Si (Ia$\bar{3}$), biaxially strained by -1.5% in the (001) plane / DFT-PBE / density 2.585 g/cm³ / mean distance to the nearest neighbour 2.340 Å / shortest distance from Si to its first shell of neighbours 2.340 Å / longest distance from Si to its first shell of neighbours 2.381 Å / strain normal to the (001) plane 0.765 %; vs lab value: Si (Si-III (gamma), cubic, Ia-3): density = 2.559 g/cm³ (metastable, after pressure release)